Simulation summary

r2SCAN gives the Cu-Ag compound CuAg7 (Fm-3m, No. 225) a formation energy of 0.05 eV/atom.
PBEsol gives Ag2AlBiO4 (P2/m) a formation energy of -1.26 eV/atom.